Computed values

At the HSE06 + spin-orbit coupling level, Cd2OS (space group I-42d, no. 122) shows a undoped Seebeck coefficient (a, 900 K) of -638 μV/K and a undoped Seebeck coefficient (c, 900 K) of -575 μV/K.

According to r2SCAN meta-GGA, Sc3Ag2 (space group I4/mmm, no. 139) has an electrons outside the atoms per formula unit of 0.27.

According to r2SCAN meta-GGA, Sr2Pt2Ag (space group Immm) has a field gradient Vzz (Pt) of 29.8 ×10²¹ V/m² and a field gradient's asymmetry (Pt) of 0.94.

At the r2SCAN meta-GGA level, a neutral Cr vacancy (V(Cr)) in breathing pyrochlore CuInCr4Se8 (Cr-rich conditions) shows a unrelaxed formation energy of 3.89 eV.

According to r2SCAN meta-GGA, Ba3Co(CN)3 (space group P63/m) (at 300 K) has a frequency below which heat is carried in 100 nm grains (90%) of 118 cm-1.

According to r2SCAN+rVV10, Ba8BiP4 (space group F-43m, no. 216) has a net magnetic moment of 0.00 μB/atom.

At the r2SCAN+U shifted to the HSE06 gap level, HgCoPu2O8 (space group Cmmm) shows a refractive index at 589 nm of 2.78.

According to r2SCAN+rVV10, a rhenium(0001) coating on rutile-type titanium dioxide (110) (remark: this method failed a lab check: a work of adhesion's change between two substrates) has a work of separation of 1.16 J/m², a work of adhesion (at most twice the metal's surface energy) of 1.16 J/m² and a contact angle of 130 degrees.